{"formula": "Si4Ge3Sn", "sg": "#25", "case": "neutral Si vacancy (site 1 of 4), 32-atom cell", "xc": "DFT-LDA", "mean outward relaxation of the nearest neighbours around the defect [Å]": -0.260, "max. displacement of host atoms [Å]": 0.335}
{"formula": "hexagonal La2O3", "sg": "#164", "case": "neutral La vacancy, 30-atom cell, O-rich", "xc": "SevenNet-0 (machine-learned potential)", "E_form [eV]": 3.0}
{"formula": "Ti2CSi", "sg": "#26", "xc": "DFT (PBEsol)", "N(E) within ~0.2 eV of EF [states/eV per atom]": 0.262, "GH [GPa]": 136.6, "isotropic Young's modulus in the Voigt–Reuss–Hill (VRH) scheme [GPa]": 334.8, "Poisson's ratio from the Hill-averaged bulk and shear moduli": 0.225, "aggregate compressional wave velocity VP [km s⁻¹]": 8.905, "transverse sound velocity vt of the polycrystalline aggregate [km s⁻¹]": 5.302}
{"formula": "MgTiO3", "sg": "#12", "case": "(100) face, 6.3 Å film", "xc": "MACE-MPA-0 (machine-learned potential)", "surface formation energy [J/m^2]": 0.2}
{"formula": "InPb3Al8", "sg": "#164", "xc": "MACE-MPA-0 (machine-learned potential)", "E_f [eV per atom]": 0.2}
{"formula": "WMoTe4", "sg": "#8", "case": "freestanding sheet, 4 layers", "xc": "r2SCAN+D3(BJ)", "mean nearest-neighbour distance [Å]": 2.719, "geometric thickness (center to center of the outermost atoms) [Å]": 24.89, "average interlayer spacing [Å]": 7.099}
{"formula": "WAlN2", "sg": "#156", "case": "(11-20) face, 5.9 Å film", "xc": "DFT (r2SCAN)", "ionization potential [eV]": 3.9}
{"formula": "InAl3P4", "sg": "P3m1", "case": "neutral P interstitial, 32-atom cell, from the pure elements", "xc": "DFT-LDA", "remark": "doubtful: it includes the strain energy of another functional's geometry", "E_form [eV]": 2.6}
{"formula": "Zn2PI", "sg": "#156", "case": "(11-20) face, 8.1 Å film", "xc": "HSE06@PBE", "electron affinity (EA) [eV]": 3.1}
{"formula": "zinc-blende CdTe", "sg": "F-43m", "case": "(110) surface, 9.4 Å film", "xc": "PBEsol+D3(BJ)", "electron affinity (EA) [eV]": 3.9, "experiment": "CdTe (zinc blende, F-43m): electron affinity = 4.28 eV (300 K)"}
{"formula": "GeSi3O8", "sg": "Immm", "case": "Bi substituting for Ge, 1 in 4", "xc": "B3LYP", "remark": "doubtful", "net μ_spin per cell [μB]": 1}
{"formula": "W2MoN3", "sg": "#187", "case": "(11-20) face, 4.3 Å film", "xc": "DFT (PBEsol)", "WF [eV]": 4.4}
{"formula": "K3AuGe4", "sg": "Pmmn", "case": "(100) surface, 16.4 Å film", "xc": "DFT (r2SCAN)", "ionization potential [eV]": 3.1}
{"formula": "FeCoNi4B6", "sg": "Cm", "xc": "DFT (PBE)", "average nearest-neighbor distance around Co (CN = 7) [Å]": 2.130, "average nearest-neighbor distance around Fe (CN = 7) [Å]": 2.131}
{"formula": "NaBi3", "sg": "P63/mmc", "case": "(0001) surface, 5.6 Å film", "xc": "PBE+D3(BJ)", "N(E) within ~0.2 eV of EF [states/eV per atom]": 0.629}
{"formula": "NiAgIn4", "sg": "#97", "case": "(100) face, 10.2 Å film", "xc": "SevenNet-0 (machine-learned potential)", "surface formation energy [J/m^2]": 0.4}
{"formula": "coloradoite (HgTe)", "case": "(110) face, 11.8 Å film", "xc": "SCAN", "ionization potential [eV]": 5.0, "experiment": "HgTe (F-43m): ionisation energy = 5.5 eV (photoelectric threshold)"}
{"formula": "FeNi6", "sg": "#12", "xc": "DFT (PBEsol)", "N(E) within ~0.2 eV of EF [states/eV per atom]": 1.288, "spin polarization ratio near the Fermi energy [%]": -72.94, "maximum local spin moment [μB]": 2.722}
{"formula": "Y2C2IBr", "case": "S-for-Br substitution in a sheet, 1 in 4", "xc": "DFT-LDA", "lattice parameter a [Å]": 3.769, "unit cell dimension b [Å]": 6.889, "geometric thickness (center to center of the outermost atoms) [Å]": 6.749, "mean dopant–neighbour distance over the 3 closest atoms [Å]": 2.618, "relative variation of the area per atom [%]": 0.101}
{"formula": "Ag2PdSn", "sg": "P3m1", "case": "(11-20) surface, 9.2 Å film", "xc": "DFT (r2SCAN)", "remark": "doubtful", "N(E) within ~0.2 eV of EF [states/eV per atom]": 0.371}
{"formula": "Fe2CoNi2", "sg": "#139", "xc": "DFT (PBEsol)", "E_f [eV per atom]": 0.0}
{"formula": "YSc4InN6", "sg": "Cm", "case": "Hf substituting for Sc (site 3 of 4), 1 in 8", "xc": "revTPSS", "remark": "doubtful: it includes the strain energy of another functional's geometry", "substitution energy [eV]": -0.2}
{"formula": "Ge3C", "sg": "#156", "case": "neutral interstitial Ge, 32-atom cell, Ge-rich", "xc": "DFT (PBE)", "E_form [eV]": 2.5}
{"formula": "HfS2", "sg": "#12", "xc": "PBE+D3(BJ)", "lattice parameter a [Å]": 6.242, "unit cell dimension b [Å]": 3.607, "cell parameter along the c axis [Å]": 5.746, "theoretical density [g/cc]": 6.228, "mean nearest-neighbour distance [Å]": 2.541, "average nearest-neighbor distance around S (CN = 3) [Å]": 2.541, "experiment": "HfS2 (P-3m1): density = 6.03 g/cm³"}